Calculated properties

Calculations on the etch step (*O)3GeF + H2O(g) → (*O)2GeF(OH) + *OH (H2O breaking the Ge-O back bond; Ge in place of the reacting Si atom) on α-cristobalite SiO2(101) with 4.9 single silanols per nm² (1.63 nm² cell) with r2SCAN+rVV10 (remark: not checked against measurements) yield an adsorption energy before reaction (negative if bound) of -0.72 eV, a reaction energy (from the separated reactants to the product) of -0.10 eV and a reaction energy (from the separated reactants to the product, at the best site found) of -0.28 eV. Calculations on the reaction O-H* + SiH2(NEt2)2 → O-SiH2(NEt2)* + HNEt2 (first ligand exchange) on OH/H-terminated Si(100)-(2×1), one of each per dimer, with all OH groups on the same side of the dimer row (surface supercell of 1.18 nm²) with HSE06-D3(BJ)//r2SCAN+rVV10 (remark: not checked against measurements) yield an adsorption energy before reaction (negative if bound) of -0.90 eV, a reaction energy (from the separated reactants to the separated products) of -0.95 eV, a reaction energy (from the separated reactants to the separated products, at the best site found) of -1.13 eV, a reaction energy (from the separated reactants to the adsorbed products, before desorption) of -1.45 eV and a desorption energy of the gaseous product of 0.51 eV.